Q: What does PBE+D3(BJ) give for LiOH (P4/nmm)?
A: The formation energy from the elements is -1.6 eV atom⁻¹.
Measurements on it find a formation enthalpy of -487.23 kJ/mol (298 K).

Task: estimate the r2SCAN meta-GGA result for InCuO2 (R3m, No. 160) (remark: doubtful: it includes the strain energy of another functional's geometry).
Answer: formation energy from the elements -1.0 eV atom⁻¹

Q: What does PBE+D4 give for KI (Pm-3m, No. 221) (remark: doubtful: it includes the strain energy of another functional's geometry)?
A: The formation energy from the elements is -1.6 eV atom⁻¹.
As measured, KI (Fm-3m) has a formation enthalpy of -327.9 kJ/mol (298 K).

Task: estimate the PET-MAD-S 1.6 (machine-learned potential) result for Ga2AlInAs2Sb2 (Pm).
Answer: formation energy from the elements -0.3 eV atom⁻¹